| Formula | Symmetry | System | Functional | Remark | Result |
|---|---|---|---|---|---|
| rhombohedral Mg<sub>2</sub>SSe | R-3m, rhombohedral | -2% (0001) biaxial strain | r2SCAN meta-GGA | - | a-axis length 3.693 angstrom; unit-cell edge length c 18.66 angstrom; ρ<sub>calc</sub> 3.610 g cm⁻³; avg. NN distance r<sub>NN</sub> 2.621 angstrom; min. S–1NN distance 2.604 angstrom; maximum first-shell S–neighbour separation r<sub>max</sub> 2.604 angstrom |
| monoclinic V<sub>2</sub>CdCl<sub>6</sub> | C2/m, monoclinic | - | HSE06+D3(BJ) | not the ground state | atomic volume 22 Å3/atom |
| tetragonal CaAg<sub>5</sub>Si | P4/mmm, tetragonal | at the lattice parameters of CaPd<sub>5</sub>Si | LDA (VWN) | - | theoretical VBM–CBM gap 0.0 eV |
| CaScPt2Zn | I-4m2 | - | GGA-PBEsol | - | atomic volume 20 Å3/atom |
| hexagonal WN (tungsten mononitride) | P6<sub>3</sub>mc, hexagonal | - | r2SCAN meta-GGA | - | lowest zone-center optical phonon frequency (negative if imaginary) -56.60 cm-1 |
| monoclinic Hg<sub>3</sub>Ga<sub>3</sub>Sb<sub>2</sub>AsTe<sub>3</sub> | Cm, monoclinic | - | MACE-MPA-0 (machine-learned potential) | - | ΔE<sub>f</sub> -0.2 eV per atom |
| tetragonal InGaAsP | P-4m2, tetragonal | +0.75% strain applied along the [001] axis | HSE06 hybrid DFT | without LO-TO splitting | highest phonon wavenumber at q = 0 (without LO–TO splitting) 352 cm-1 |
| monoclinic CsKNa<sub>3</sub>H<sub>5</sub> | Cm, monoclinic | - | r2SCAN meta-GGA | - | average bond length from K to its 6 closest atoms 2.712 angstrom; average bond length from Na to its 6 closest atoms 2.574 angstrom |
| rhombohedral CuSiAsO | R3m, rhombohedral | - | SevenNet-0 (machine-learned potential) | - | bulk modulus B 68 GPa |
| HfV2AlIn3 | Fmm2 | - | r2SCAN meta-GGA | - | ρ<sub>calc</sub> 8.468 g cm⁻³; avg. NN distance r<sub>NN</sub> 2.717 angstrom; a-axis length 5.400 angstrom; lattice constant b 9.648 angstrom; unit-cell edge length c 9.812 angstrom; average bond length from In to its 9 closest atoms 2.849 angstrom |
| Ge3N4 | P31c | - | r2SCAN meta-GGA | - | atomic volume 12 Å3/atom |
| tetragonal MgLiCuSnS<sub>4</sub> | I-4, tetragonal | +1% (001) biaxial strain | RS-DDH+SOC | - | theoretical VBM–CBM gap 2.5 eV |
| tetragonal Zr<sub>3</sub>Sc<sub>3</sub>Ru<sub>2</sub>Pd<sub>4</sub> | I4/mmm, tetragonal | +0.8% (110) biaxial strain | GGA-PBEsol | - | electronic density of states near the Fermi level (within about 0.4 eV) 0.686 states/eV per atom; total energy per atom referenced to zero strain 1.715 meV per atom; average in-plane stress (σ<sub>xx</sub> + σ<sub>yy</sub>)/2 (tensile > 0) 1.869 GPa |
| rhombohedral In<sub>3</sub>AlSe<sub>6</sub> | R3, rhombohedral | ε<sub>biax</sub> = +1.5% in the (0001) plane, all other strains zero | HSE06 hybrid DFT | - | theoretical lowest direct bandgap 0.466 eV |
| monoclinic Sr<sub>2</sub>TlInCl<sub>2</sub>Br<sub>4</sub> | Pm, monoclinic | - | GGA-PBEsol | - | atomic volume 33 Å3/atom |
| tetragonal Cd<sub>4</sub>ZnSeTe<sub>4</sub> | I-4m2, tetragonal | - | r2SCAN meta-GGA | without LO-TO splitting | highest phonon wavenumber at q = 0 (without LO–TO splitting) 182 cm-1 |
| rhombohedral Sn<sub>2</sub>Ge<sub>3</sub>SiN<sub>8</sub> | R3m, rhombohedral | -1.5% strain applied along the [0001] axis | HSE06+BSE | - | index of refraction at 589 nm (excitons included) 2.555 |
| monoclinic Lu<sub>7</sub>InO<sub>12</sub> | Pm, monoclinic | - | r2SCAN+rVV10 | - | atomic volume 12 Å3/atom |
| CaAuAgGe2 | I-4m2 | - | BLYP | - | atomic volume 23 Å3/atom |
| rhombohedral La<sub>2</sub>CoNiS<sub>6</sub> | R-3, rhombohedral | - | GGA-PBEsol | - | bulk modulus B 107 GPa |
| Pb2Cd2SSe3 | Pm | +2.4% shear strain between [001] and [010] | rev-vdW-DF2 | - | theoretical lowest direct bandgap 0.586 eV |
| trigonal LaYO<sub>3</sub> (lanthanum yttriate) | P-3m1, trigonal | +1% strain applied along the [0001] axis | r2SCAN meta-GGA | - | atomic volume 15 Å3/atom |
| rhombohedral AlB<sub>4</sub>N<sub>5</sub> | R3m, rhombohedral | at p = 20 GPa | GFN1-xTB (tight binding) | - | theoretical VBM–CBM gap 1.2 eV |
| rhombohedral CaTiSb<sub>2</sub> | R3m, rhombohedral | - | AM05 | - | atomic volume 26 Å3/atom |
| cubic Cs<sub>2</sub>KRhCl<sub>6</sub> | Fm-3m, cubic | - | r2SCAN meta-GGA | - | electron effective mass m* 0.97 m_0 |
| hexagonal YAgAs | P6<sub>3</sub>/mmc, hexagonal | - | DFT-LDA | - | atomic volume 20 Å3/atom |
| Bi2SeTe2 | C2/m | - | PBEsol+D3(BJ) | - | atomic volume 30 Å3/atom |
| rhombohedral NaAgYInI<sub>6</sub> | R3, rhombohedral | -2% (0001) biaxial strain | HSE06 hybrid DFT | - | theoretical VBM–CBM gap 3.3 eV |
| monoclinic Cd<sub>5</sub>S<sub>4</sub>Se | Cm, monoclinic | +4.5% strain along the [010] axis, no transverse cell relaxation | GGA-PBEsol | - | lowest zone-center optical phonon frequency (negative if imaginary) 44.37 cm-1 |
| CdGaSbTe | R3m | on the lattice of HgGaSbTe | HSE06 hybrid DFT | - | theoretical VBM–CBM gap 0.6 eV |
| trigonal Ba<sub>2</sub>H<sub>3</sub>I | P-3m1, trigonal | - | r2SCAN meta-GGA | - | ΔE<sub>f</sub> -1.1 eV per atom |
| Heusler MnCo<sub>2</sub>Si | - | +0.5% (001) biaxial strain | PET-OMat-S (machine-learned potential) | - | lowest zone-center optical phonon frequency (negative if imaginary) 237.9 cm-1 |